* Ta3NbN4O4 (space group Cm), neutral N vacancy (next to 2 Ta), 36-atom cell: r²SCAN mean radial shift ⟨Δr⟩ of the defect's first neighbours (negative if inward) 0.045 Å, largest atomic shift in the host crystal 0.300 Å